Calculated properties

According to r²SCAN+rVV10, Hg2Br3F [C2/m] has a nearest-neighbour Hg–F distance of 2.12 Å and a nearest-neighbour Hg–Br distance of 2.47 Å.